FeBa₂P₂F [P4̄m2] by r2SCAN linear response, mean field -> T_N^MFA (linear response) 1416 K
K₂RhF₆ (potassium hexafluororhodate(IV)) [P3̄m1] by r2SCAN linear response, mean field -> T_N^MFA (linear response) 10 K
hematite (iron sesquioxide), transition: Néel by r2SCAN linear response, mean field -> T_N^MFA (linear response) 1304 K
LuMn2B2 [I4/mmm], transition: Néel by PBE linear response, mean field -> T_N^MFA (linear response) 1016 K